When one impact of a neutral 5 eV F atom on bare Si(100), with buckled dimers (p(2×2)) (incident along the normal, on a line that passes 1.79 Å from Si at the top and 0.84 Å from Si 1.4 Å below the top, slab at 0 K) is calculated with r2SCAN molecular dynamics (remark: the total energy wasn't well conserved; one trajectory, not a mean), the kinetic energy of all atoms neither sputtered nor reflected at the end of the run (243 fs) is 2.60 eV, the increase in potential energy at the end of the 243 fs run is 1.92 eV and the time-integrated power lost through damping to the surrounding solid at the end of the 243 fs trajectory is 0.58 eV.